{"compound": "Ru(0001) surface with a 1/4 ML p(2×2) oxygen adlayer in hcp hollow sites", "system": "surface Ru atom (bonded to H and 9 Ru; 1.2 Å below the adsorbate-free surface's top heavy atom; one of 2 alike) beside intact adsorbed SiMe2(NMe2)2, surface coverage 0.99 nm⁻²", "method": "PBEsol ΔSCF on r²SCAN+rVV10 geometries", "remark": "its lab check passed, but had no case like this", "EB(Ru 3d5/2) (EF = 0, calibrated to one experimental line) [eV]": 279.60, "EB(Ru 3d5/2) − EB(substrate Ru 3d5/2) [eV]": -0.39}
{"compound": "clean RuAl(110) slab", "system": "surface Ru atom (bonded to 6 Al and 4 Ru, and to 2 C of the adsorbate; 0.2 Å above the adsorbate-free surface's top heavy atom; one of 2 alike) beside intact adsorbed pyridine, surface coverage 1.00 nm⁻²", "method": "RPBE ΔSCF on r²SCAN+rVV10 geometries", "remark": "its lab check passed, but had no case like this; its calibration, in a metal, may not carry over", "EB(Ru 3d5/2) (EF = 0, calibrated to one experimental line) [eV]": 278.95}